First-principles data

r²SCAN, with independent particles gives Bi1 Pr4 Te3 in I4/mmm a film extinction coefficient at 365 nm of 1.28 and a refractive index n of the film at 365 nm of 2.65.
r²SCAN, with independent particles gives Co2 Ge2 Np1 in I4/mmm a film extinction coefficient at 365 nm of 1.88 and a refractive index n of the film at 365 nm of 2.62.
r²SCAN, with independent particles gives C4 Nb4 Sc1 in C2/m a film extinction coefficient at 365 nm of 2.56 and a refractive index n of the film at 365 nm of 2.95.
r²SCAN, with independent particles predicts that Rh1 Sb1 Tb1 in Pnma has a film extinction coefficient at 365 nm of 2.02 and a refractive index n of the film at 365 nm of 2.67.
r²SCAN+rVV10, with independent particles predicts that Dy4Ni2Hg5 in P2/m has a film extinction coefficient at 365 nm of 2.22 and a refractive index n of the film at 365 nm of 2.09.
r²SCAN, with independent particles predicts that orthorhombic CuS has a film extinction coefficient at 365 nm of 0.68 and a refractive index n of the film at 365 nm of 2.08.
r²SCAN, with independent particles predicts that MnFe2B4 in Immm has a film extinction coefficient at 365 nm of 2.22 and a refractive index n of the film at 365 nm of 2.65.
r²SCAN, with independent particles gives N1 Sc2 Zn1 in P63/mmc a film extinction coefficient at 365 nm of 1.44 and a refractive index n of the film at 365 nm of 2.32.
r²SCAN, with independent particles gives O1 Sc3 Zr1 in P4/mmm a film extinction coefficient at 365 nm of 2.14 and a refractive index n of the film at 365 nm of 2.06.
r²SCAN+rVV10, with independent particles predicts that Lu2AgHg in Fm-3m has a film extinction coefficient at 365 nm of 2.00 and a refractive index n of the film at 365 nm of 2.24.
r²SCAN+U with the gap of HSE06, with independent particles predicts that Fe2TiO5 in Cmcm has a film extinction coefficient at 365 nm of 0.00 and a refractive index n of the film at 365 nm of 2.65.
r²SCAN, with independent particles predicts that Fe3 Ge2 in P-6m2 has a film extinction coefficient at 365 nm of 2.25 and a refractive index n of the film at 365 nm of 2.24.
r²SCAN, with independent particles predicts that Ge1 Si7 Ti8 in P-1 has a film extinction coefficient at 365 nm of 2.07 and a refractive index n of the film at 365 nm of 2.70.
r²SCAN, with independent particles predicts that Ag3 Pd4 in R-3m has a film extinction coefficient at 365 nm of 2.51 and a refractive index n of the film at 365 nm of 1.65.
r²SCAN with the gap of HSE06, with independent particles gives La1 Ni1 O6 Te1 in C2 a film extinction coefficient at 365 nm of 0.05 and a refractive index n of the film at 365 nm of 2.25.
r²SCAN with the gap of HSE06, with independent particles gives Ag2 O3 Ti1 in C2/c a film extinction coefficient at 365 nm of 0.21 and a refractive index n of the film at 365 nm of 2.92.
r²SCAN+rVV10, with independent particles gives alpha-SnO in P4/nmm a film extinction coefficient at 365 nm of 1.61 and a refractive index n of the film at 365 nm of 3.17.
r²SCAN, with independent particles gives Ag3 Ga8 Tb3 in Immm a film extinction coefficient at 365 nm of 3.61 and a refractive index n of the film at 365 nm of 2.35.
r²SCAN, with independent particles gives Ac1 Ag2 Mg9 in I41/amd a film extinction coefficient at 365 nm of 3.18 and a refractive index n of the film at 365 nm of 0.79.
r²SCAN, with independent particles gives Cr3 Cs2 Te6 in C2/m a film extinction coefficient at 365 nm of 1.31 and a refractive index n of the film at 365 nm of 2.61.
r²SCAN, with independent particles predicts that Fe6CoSi in P4/mmm has a film extinction coefficient at 365 nm of 2.90 and a refractive index n of the film at 365 nm of 2.38.
r²SCAN with the gap of HSE06, with independent particles gives rhombohedral BiFeO3 in R3c a film extinction coefficient at 365 nm of 0.05 and a refractive index n of the film at 365 nm of 3.18.
r²SCAN, with independent particles gives Ni1 Si1 Sr2 in Pmmn a film extinction coefficient at 365 nm of 1.80 and a refractive index n of the film at 365 nm of 2.40.
r²SCAN+rVV10, with independent particles gives Cd1 Hg3 Te4 in P-43m a film extinction coefficient at 365 nm of 1.26 and a refractive index n of the film at 365 nm of 2.67.
r²SCAN, with independent particles predicts that Cu2 Ge1 Hg1 S1 Se3 in Cm has a film extinction coefficient at 365 nm of 1.12 and a refractive index n of the film at 365 nm of 3.07.
r²SCAN, with independent particles predicts that La1 Ru1 Si3 in I4mm has a film extinction coefficient at 365 nm of 2.37 and a refractive index n of the film at 365 nm of 2.55.
r²SCAN, with independent particles gives Au3 Pd4 in Immm a film extinction coefficient at 365 nm of 2.58 and a refractive index n of the film at 365 nm of 1.78.
r²SCAN, with independent particles gives Sc5ZrC4 in C2/m a film extinction coefficient at 365 nm of 1.66 and a refractive index n of the film at 365 nm of 2.39.
r²SCAN+rVV10 with the gap of HSE06, with independent particles predicts that As2 Mg1 in I4122 has a film extinction coefficient at 365 nm of 2.08 and a refractive index n of the film at 365 nm of 4.09.
r²SCAN+rVV10, with independent particles gives La3Te2S in P-3m1 a film extinction coefficient at 365 nm of 0.71 and a refractive index n of the film at 365 nm of 2.42.
r²SCAN, with independent particles gives Cu7Al in Fm-3m a film extinction coefficient at 365 nm of 2.28 and a refractive index n of the film at 365 nm of 1.89.
r²SCAN, with independent particles predicts that Co3 Ni1 O6 in P2/m has a film extinction coefficient at 365 nm of 1.85 and a refractive index n of the film at 365 nm of 2.18.